DFT results

| formula | symmetry | case | theory | remark | average electron effective mass [m_0] | expt. |
|---|---|---|---|---|---|---|
| HZO | P4/nbm | - | DFT (PBEsol) | - | 0.80 | - |
| Zn2SSe | P3m1 | -1.2% biaxial strain in the (0001) plane | DFT (PBEsol) | - | 0.13 | - |
| HfSn2S3Se3 | Cm | - | DFT-LDA | doubtful: the gap is so narrow that the bands may be inverted | 0.64 | - |
| orthorhombic tridymite (silicon dioxide) | C222_1 | -4.5% uniaxial strain along [010] | DFT (PBE) | - | 0.55 | SiO2 (amorphous): electron mass 0.5 m_e (film, tunnelling effective mass, thermally grown thin oxide, Fowler-Nordheim tunnelling) |
| InScO3 | R3 | - | DFT (PBEsol) | - | 0.41 | - |
| SnSi4Ge5 | Cm | +1.6% uniaxial strain along [001] | GFN1-xTB (tight binding) | doubtful: the gap is so narrow that the bands may be inverted | 0.34 | - |
| Rb4TiPtBr12 | P-3m1 | +0.8% biaxial strain in the (0001) plane | DFT (PBEsol) | - | 0.80 | - |
| tin carbide | P6_3mc | +1.5% shear strain between [1-100] and [11-20] | DFT (PBEsol) | - | 0.08 | - |
| Na2Li3F5 | I4/mmm | -1.5% biaxial strain in the (001) plane | DFT (PBE) | - | 0.76 | - |
| TaNbS5 | Pmn2_1 | - | DFT (PBE) | doubtful | 0.93 | - |
| Cu3In2ScO6 | P-3m1 | - | PBEsol+U | - | 0.44 | - |
| Li2GeTeO6 | R3 | -0.5% biaxial strain in the (11-20) plane | GLLB-SC | - | 0.55 | - |
| BAlN2 | P-4m2 | - | DFT (PBEsol) | - | 0.42 | - |
| YLuAl2O6 | P-3m1 | - | DFT (PBE) | - | 0.38 | - |
| SnGeSi2O8 | P2/m | - | AM05 | - | 0.28 | - |
| K2SbNbO6 | Pmm2 | - | LAK | - | 0.27 | - |
| β-silicon nitride | - | at 3 GPa | DFT (PBE) | - | 0.50 | Si3N4 (amorphous): electron mass 0.5 m_e (film, approximate value) |
| SrMgSeTe | R3m | - | DFT (PBEsol) | doubtful | 0.17 | - |
| Zr3Si3N8 | Pm | - | GLLB-SC | - | 0.75 | - |
| cesium germanium trichloride | R3m | - | DFT-LDA | - | 0.09 | - |
| BaNbAsO6 | P312 | - | DFT (PBE) | - | 0.68 | - |
| Zn4SSe2Te | Pmm2 | +2% uniaxial strain along [100] | DFT (PBEsol) | - | 0.10 | - |
| HgCd4Te5 | I-4 | - | r2SCAN meta-GGA | - | 0.07 | - |
| Zn4SSeTe2 | P-42m | - | DFT-LDA | - | 0.10 | - |
| m-lithium metazirconate | - | +3% biaxial strain in the (001) plane | DFT (PBE) | - | 0.81 | - |
| MgZnSe2 | P63mc | - | DFT (PBE) | - | 0.13 | - |
| Mg2ZnS2Se | Cm | - | DFT-LDA | - | 0.20 | - |
| KSrVO4 | Pnma | - | rSCAN | doubtful | 6.05 | - |
| tin(IV) sulfide | - | sheet, +1% biaxial strain in its plane | DFT (PBEsol) | - | 0.37 | - |
| KSbO3 | R-3 | +6.75% shear strain between [0001] and [11-20] | DFT-LDA | - | 0.43 | - |
| Sb2WO6 | Aea2 | - | DFT (PBEsol) | doubtful | 1.28 | - |
| Rb2CaH4 | I4/mmm | -3% biaxial strain in the (110) plane | mBJ | doubtful | 1.02 | - |